## [As(C2H4NO2)(OH)3]⁻ dissolved in water, seesaw, singlet, ligand bound by 1 amine N; ligand, in any protonation state: glycinate
B3LYP-D4/C-PCM with no outer waters results
As–N(amine) bond length: 2.640 Å
shortest distance from As to a coordinated hydroxide oxygen: 1.802 Å
longest As–O(hydroxo) distance: 1.869 Å